[DFT (r2SCAN)] 4H-SiC, magnesium-hydrogen pair (Mg_Si–H_i), 4H polytype, charge -1, Cs symmetry, atom: the defect's H, with 1 C and 1 Mg as neighbours: bond angle C-H-Mg = 128 degrees